| formula | space group | case | method | remark | computed widest gap near the Fermi level [eV] | computed gap between filled and empty levels [eV] |
|---|---|---|---|---|---|---|
| CsCuZrSe3 | Cmcm | Br substituting for Se (6-fold site), 1 in 18 | DD-r2SCANH | doubtful | 0.803 | 0.803 |